DFT results

Q: What does HSE06 give for a defect pair of a silicon-on-scandium substitution and a silicon-on-scandium substitution in cubic Sc2O3 (Ia-3)?
A: The transition level above valence band (+3/+2) is 0.62 eV, the transition level below conduction band (+3/+2) is 5.07 eV, the transition level above valence band (+2/0) is 4.90 eV, the transition level below conduction band (+2/0) is 0.79 eV, the transition level above valence band (0/-2) is 5.10 eV and the transition level below conduction band (0/-2) is 0.60 eV.